DFT results

Rb₃CrTe₄ (I4̄3m), ε_biax = -0.5% in the (001) plane | HSE06 | net magnetization 0.1 μB/atom
Fe5Si2Ge (I4/mmm) | PBEsol | net magnetization 0.5 μB/atom